Calculated properties

We ran optB88-vdW on the neutral oxygen interstitial in Li2N2Ti (P-3m1, No. 164) (45-atom supercell, referenced to the pure elements) (remark: doubtful: it includes the strain energy of another functional's geometry) and found that its defect formation enthalpy ΔHf is 1.02 eV.
When O substituting for N in Sr3IrN3 (P63/m) (1 in 12) is calculated with LDA (remark: doubtful: it includes the strain energy of another functional's geometry), the energy of substitution is -2.87 eV.
We ran GGA-PBEsol on CuGa2Te4 (I-42m, No. 121) and found that its E_f is -0.20 eV atom⁻¹.
When the (100) surface of Ti2Pd2In (P4/mbm) (7.4 Å film) is calculated with GGA-PBEsol, the mean density of states in a window of roughly ±0.2 eV centred on EF is 1.251 states/eV per atom.
We ran GGA-PBEsol on IORb3 (11-20) (P63/mmc, No. 194) (15.4-Å-thick slab) and found that its E_vac − E_CBM is 1.13 eV.
We ran LDA on hexagonal InO3Y (P63cm, No. 185) (remark: doubtful: it includes the strain energy of another functional's geometry) and found that its E_f is -2.96 eV atom⁻¹.
We ran r²SCAN on Sb substituting for Cd in CdHg2ZnS4 (P3m1) (1 in 4) and found that its lattice parameter a is 4.083 Å, its unit-cell edge length c is 13.72 Å, its doped-site bond distance d_avg, averaged over the 4 nearest neighbours is 2.673 Å and its lattice volume change on a per-atom basis is 2.329 %.
We ran PBEsol+DMFT on Ba3MnO6Sb2 (10-10) (P-3m1, No. 164) (10.0-Å-thick slab) and found that its largest lasting magnetic moment of any d shell in the paramagnetic regime is 4.767 μB and its max. d-shell μ_inst is 4.792 μB.
When the (110) surface of MgZn2Te3 (C2221) (17.7 Å film) is calculated with PBEsol+U (remark: doubtful: it includes the strain energy of another functional's geometry), the γ_surf is 0.43 J/m².
We ran r2SCAN+SOC on LaRh2 (P63/mmc, No. 194) (remark: doubtful: it includes the strain energy of another functional's geometry) and found that its E_f is -0.67 eV atom⁻¹.
When a neutral zinc vacancy (14-fold site) in BaLa2Zn3 (P4/mmm, No. 123) (cell size N_atoms = 24) is calculated with WC, the mean density of states in a window of roughly ±0.4 eV centred on EF is 0.949 states/eV per atom.
When Co2NiCuAl4 (P4mm) is calculated with AM05, the mean density of states in a window of roughly ±0.4 eV centred on EF is 0.416 states/eV per atom and the largest local magnetic moment (spin contribution) is 0.037 μB.